First-principles data

Task: estimate the PBE+D3(BJ) result for AuCu₉Ga₂ (P3m1, #156) (ε_biax = +0.8% in the (0001) plane) (remark: doubtful).
Answer: mean density of states in a window of roughly ±0.4 eV centred on EF 0.323 states/eV per atom

Task: estimate the DFT (LDA) result for Zn₇S₆Se (Imm2, #44).
Answer: mean atomic volume 19 A^3/atom

Task: estimate the PBEsol+D3 result for Zn₂SeTe (P3m1, #156).
Answer: minimum optical phonon frequency ω_min at the Γ point (imaginary modes negative) 41.30 cm-1

Q: What does optB88-vdW give for YPbPI2 (P-6m2)?
A: The directional harmonic mean hole mass ⟨1/mh*⟩⁻¹ is 0.710 mₑ.

Q: What does Stillinger-Weber (force field) give for CdHgZnSe₃ (C222₁, #20)?
A: The mean atomic volume is 26 A^3/atom.

Q: What does DFT-r2SCAN give for In₂AlAs₃ (C222₁, #20) (remark: doubtful: it includes the strain energy of another functional's geometry)?
A: The total energy with respect to the I4̄m2-ordered phase is -8.788 meV/atom.

Task: estimate the PBE+D2 result for YGaN₂ (P3m1, #156).
Answer: me* 0.14 mₑ

Task: estimate the DFT-PBEsol result for Al₂AsSb (P4̄m2, #115).
Answer: minimum optical phonon frequency ω_min at the Γ point (imaginary modes negative) 74.21 cm-1